monoclinic magnesium manganese chloride (MgMn2Cl6) (space group C2/m), neutral chlorine vacancy (next to 1 Mg and 2 Mn), 36-site supercell; HSE06 (remark: not the ground state); calculated maximum bandgap in the neighbourhood of the Fermi energy 4.114 eV; calculated occupied-unoccupied gap 0.237 eV; total spin moment per cell 39 μB; largest atomic spin magnetic moment 4.582 μB
ScFeAl2 (space group P4/mmm), (110) surface, 4.1 Å film; PBEsol; WF 4.0 eV
TiRhAs, (110) film, about 8 Å thick (on the ordered crystal's own axes); PBEsol; lattice parameter along the a axis 4.118 Å; lattice constant b 5.824 Å; nearest-neighbor distance averaged over all atoms 2.446 Å; out-of-plane distance between the outermost atoms 6.372 Å
orthorhombic LaFe2PN (space group Cmcm), (100) surface, thickness t = 5.6 Å; HSE06 (remark: doubtful: it includes the strain energy of another functional's geometry); E_surf 1.6 J/m^2